Calculated properties

crystal	space group	case	method	remark	work function [eV]
Al$_3$PtRhRu(010) slab	Amm2	d$_{slab}$ = 4.2 Å	DFT-LDA	-	4.92
YNi4ZnSn2	R-3m	(11-20) surface, 6.3 Å film	r2SCAN+rVV10	-	4.44
MgNiP(100) slab	P4/nmm	d$_{slab}$ = 7.5 Å	SCAN+rVV10	-	4.35
Hf$_5$Ru$_4$V(110) slab	P4/mmm	d$_{slab}$ = 6.8 Å	HSE06 hybrid DFT	-	4.36
CoW$_2$(101) slab	I4/mcm	d$_{slab}$ = 9.2 Å	SCAN+rVV10	-	4.82
AgCaGe$_2$	-	(010) film, slab thickness of about 8 Å, surface indexed in the ordered cell	HISS	-	4.19
InZr$_3$	-	(0001) film, thickness ~10 Å, Pb replacing the outermost In atoms	HISS	-	4.13
CoNi$_4$Pt$_2$(100) slab	C2/m	d$_{slab}$ = 8.4 Å	r2SCAN meta-GGA	-	4.88
Al$_8$Cu	-	(100) film, thickness ≈ 8 Å, indexed as {110} in the underlying cubic cell, Ga substituted for the outermost Al	BEEF-vdW	-	4.18
Al$_6$Cu$_3$Sr$_2$(10$\bar{1}$0) slab	P$\bar{6}$2m	d$_{slab}$ = 20.1 Å	r2SCAN+D3(BJ)-ATM	-	2.94
Ag6Al	R-3	(0001) surface, 4.7 Å film	r2SCAN meta-GGA	-	4.41
GaO	Imm2	(110) surface, 5.8 Å film	HSEsol	-	5.16
Mo$_2$RhTa$_3$(101) slab	P4/mmm	d$_{slab}$ = 9.1 Å	r2SCAN meta-GGA	-	3.57
AgCuW	-	(100) film, thickness ~11 Å, Au replacing the outermost Ag atoms	GGA-PBEsol	-	4.70
Ir5RhAl6	Cmmm	(010) surface, 12.7 Å film	HISS	-	5.26
NaPoSe2	I41/amd	(101) surface, 10.7 Å film	TM	-	3.86
CaSr$_8$(001) slab	I4/mmm	d$_{slab}$ = 11.8 Å	GGA-PBEsol	-	2.54
Ir$_2$Ti$_3$Zn$_3$(10$\bar{1}$0) slab	P$\bar{6}$2m	d$_{slab}$ = 6.0 Å	HSE06 hybrid DFT	-	4.15
CaGa$_3$Rh(100) slab	I4mm	d$_{slab}$ = 6.3 Å	r2SCAN meta-GGA	-	3.88
Co$_3$V	-	(0001) film, thickness ~14 Å, Ni replacing the outermost Co atoms	HSE06 hybrid DFT	-	5.15
CoSiZr(001) slab	Pnma	d$_{slab}$ = 7.0 Å	r2SCAN+SOC	-	3.37
RuCoNi	C2/m	(100) surface, 20.9 Å film	DFT-LDA	-	4.51
CrNi$_5$(101) slab	P4/mmm	d$_{slab}$ = 9.5 Å	HSE06 hybrid DFT	doubtful	4.09
Sc6Sn2N	Fm-3m	(111) surface, 20.5 Å film	r2SCAN+D3(BJ)-ATM	-	3.83